PET-OMat-S (machine-learned potential) gives a bismuth-on-germanium substitution (BiGe) in Ag₂In₂GeSe₆ (Cc) (1 in 4) a substitution energy of 1.43 eV. HSE06 predicts that the (112̄0) Ta₄C₂SbAs surface (P6̄m2) (6.6 Å film) (remark: doubtful: it includes the strain energy of another functional's geometry) has a surface energy of 2.24 J/m2. r²SCAN gives the (101̄0) Y₆PdBi₂ surface (P6̄2m) (21.7 Å film) a density of states within about 0.2 eV of the Fermi level of 1.159 states/eV per atom. r2SCAN+D3(BJ)-ATM predicts that a neutral palladium antisite on the silver site (PdAg) (next to 3 Ag, 8 Au and 1 Pd) in PdAu₇Ag₄ (P1̄) (24-atom cell) has a density of states within about 0.4 eV of the Fermi level of 0.282 states/eV per atom. GGA-PBEsol predicts that Al substituting for W in W (Im-3m) (1 in 32) has a substitution energy of -0.02 eV. PET-OMat-S (machine-learned potential) gives a neutral Ga vacancy in La8AgGa2 (P-1) (33-atom cell, from the pure elements) a formation energy of 1.80 eV. r2SCANh gives neutral interstitial hydrogen (Hᵢ) in Cs₂LiMnH₆ (P3̄) (30-atom cell) a calculated widest gap near the Fermi level of 2.193 eV, a calculated gap between filled and empty levels of 2.193 eV, a net spin moment of the cell of 5 μB and a largest spin moment on one atom of 2.117 μB. HISS predicts that Ag₂Ga₂SSe₃ (C2) has a calculated band gap of 2.04 eV. HISS gives O substituting for N (site 2 of 3) in Ti7C2N5 (R-3m) (6.67% O) a density of states within about 0.4 eV of the Fermi level of 0.217 states/eV per atom. r²SCAN predicts that HfZr₅Al₂N₂ (Amm2) has a formation energy of -1.10 eV/atom. r2SCAN+rVV10 gives the (0 1 0) PtAgO₂ surface (C2/m) (7.7 Å film) a work function of 5.31 eV. r²SCAN gives a neutral zinc antisite on the phosphorus site (ZnP) (5-fold site) in Ca₂Ir₄ZnP₃ (P4̄m2) (30-atom cell) a mean outward shift of the defect site's first shell of neighbours of 0.138 Å and a largest shift of a host atom of 0.406 Å. LMBJ gives Ti₄N₄SO (Cm) (remark: doubtful) a hole mass (harmonic mean over directions) of 3.753 m_e. LDA predicts that the (112̄0) FeCo₃Pd₂ surface (P3m1) (5.2 Å film) has a magnetic moment of 1.48 μB/atom. r²SCAN gives the (001) surface of Sr2SiO4 (Fddd) (9.7 Å film) an electron affinity of 1.93 eV. MACE-MPA-0 (machine-learned potential) predicts that La₄Zn₂O (I4/mmm) has a shear modulus (Hill average) of 23.48 GPa, a Young's modulus (Hill average) of 61.98 GPa, an elastic constant C11 of 98.01 GPa, an elastic constant C12 of 33.74 GPa, an elastic constant C13 of 43.07 GPa and an elastic constant C33 of 80.69 GPa. HSE06 gives the (0 0 1) LiVSi₂O₆ pyroxene surface (9.9 Å film) a mean distance to the nearest neighbour of 1.664 Å, a distance between the film's outermost nuclei of 9.145 Å and a shortest distance between two atoms of 1.561 Å. GFN1-xTB (tight binding) predicts that CaPd₁₂ (P6/mmm) has a bulk modulus of 127 GPa. r²SCAN gives Li substituting for Ga in Cu6ZnGa (P-6m2) (1 in 6) a substitution energy of 0.41 eV. PBEsol+U gives In substituting for Co in Ba2UCoO6 (Fm-3m) (1 in 4) (remark: doubtful) a density of states within about 0.4 eV of the Fermi level of 0.000 states/eV per atom. r²SCAN gives the (0001) IrCo₂Al₄ surface (R3̄m) (6.5 Å film) a work function of 4.48 eV. PET-OMat-S (machine-learned potential) gives Hf₃Ni₂Ge₄ (C2/m) a shear modulus (Hill average) of 47.25 GPa, a Young's modulus (Hill average) of 127.5 GPa, a highest zone-centre vibration of the computed cell of 295.1 cm⁻¹, a Poisson's ratio (Hill average) of 0.349, a longitudinal speed of sound in a polycrystal of 4.375 km/s and a transverse speed of sound in a polycrystal of 2.109 km/s. MS0 predicts that the (0 1 0) Ba₂GaSnAs surface (P2₁/m) (9.2 Å film) has an electron affinity of 3.02 eV. GGA-PBEsol gives the (1 0 1) Ba₅Sr₄Mg surface (P4/mmm) (12.9 Å film) (remark: doubtful) a density of states within about 0.2 eV of the Fermi level of 1.719 states/eV per atom. r²SCAN gives TaPtSi (P2₁/m) a lattice constant a of 4.167 Å, a lattice constant b of 3.497 Å, a lattice constant c of 6.490 Å, a density of 14.50 g/cm³, a mean distance to the nearest neighbour of 2.490 Å and a mean distance from Si to its 11 nearest neighbours of 2.765 Å. r²SCAN gives InGaAlB2Sb5 (Cm) a formation energy of 0.13 eV/atom. PBEsol+D3(BJ) gives BiSb₃Se₄Te₂ (Cm) an electron effective mass of 0.13 m_e. HSE06 gives CuNi₃O₄ (Fmmm) a density of states within about 0.4 eV of the Fermi level of 0.249 states/eV per atom and an energy of mixing from CuO and NiO in the P42/mmc structure of 26.06 meV/atom. r2SCAN+rVV10+SOC predicts that the (1 0 1) LuPb₂ surface (I4/mmm) (10.9 Å film) has a surface energy of 0.80 J/m2. r²SCAN predicts that H2Al2TeSeO10 (C2) has an electron effective mass of 0.59 m_e. HISS gives the (101̄1) Ag₂CuAl₂ surface (R3̄m) (7.4 Å film) a work function of 4.12 eV. GGA-PBEsol gives a cadmium-on-gallium substitution (CdGa) in Mg₆ZnGa (Amm2) (1 in 8) a density of states within about 0.4 eV of the Fermi level of 0.378 states/eV per atom.